First-principles data

cubic TiN(100) contact to rhombohedral Bi2Se3(0001)
functional: r2SCAN+rVV10 with HSE06 band edges
remark: this method failed a lab check: a barrier's change between two metals on one substrate
Schottky barrier height for holes: 1.39 eV